r2SCAN+rVV10 predicts that YAg$_2$KBr$_6$ in R3 has a centroid of the occupied Br 4p PDOS (E$_{VBM}$ = 0) of -2.50 eV.
r2SCAN+rVV10 predicts that Pd$_2$SrF$_6$ in C2/m has an electron occupation of the 4d subshell per palladium atom of 8.4, a centroid of the occupied Pd 4d PDOS (E$_{VBM}$ = 0) of -1.35 eV, an electron occupation of the 2p subshell per fluorine atom of 5.6 and a centroid of the occupied F 2p PDOS (E$_{VBM}$ = 0) of -4.21 eV.
r2SCAN+rVV10 predicts that InSrAs in P3m1 has a m$_e$* (DOS) of 1.1 mₑ, an effective conduction band density of states (300 K) of 2.8e+19 cm^-3, a ΔE to next CB of 0.42 eV, an effective mass (holes) of 0.28 mₑ, a hole density-of-states effective mass of 0.82 mₑ and an effective density of states in the valence band at room temperature of 1.9e+19 cm^-3.
r2SCAN gives Ga$_4$Pd$_6$Y in P$\bar{6}$m2 a minimum Pd–Ga interatomic distance of 2.51 Å and a minimum Y–Pd interatomic distance of 3.16 Å.
r2SCAN predicts that In$_2$La$_5$Si in Pbam has an electron occupation of the 5d subshell per lanthanum atom of 2.2, a band center ε_5d − E$_F$ of occupied La states of -1.49 eV, an electron occupation of the 4f subshell per lanthanum atom of 0.1, a band center ε_4f − E$_F$ of occupied La states of -0.96 eV, an electron occupation of the 5s subshell per indium atom of 1.2 and a band center ε_5s − E$_F$ of occupied In states of -5.19 eV.
r2SCAN+U predicts that CaFeV(P2O7)2 in P1 has a hole effective mass at 3° from the a axis of 6.3 mₑ and an effective mass of holes at an angle of 13° to [1$\bar{1}$$\bar{1}$] of 32 mₑ.
r2SCAN+rVV10 gives Sb4Te3 in R-3m a quasi-static Q$_{LSPR}$ (−ε$_1$/ε$_2$) at 633 nm of 0.13, a fraction of incident sunlight absorbed by an opaque specimen of 32 %, a VLT (10 nm film) of 8 %, a width of the hyperbolic frequency range of 0.00 eV and a mean imaginary part of the interband dielectric function from 800 to 2500 nm of 42.
r2SCAN predicts that NaGa(CO3)2 in R-3 has a volume of 10.1 Å3/atom.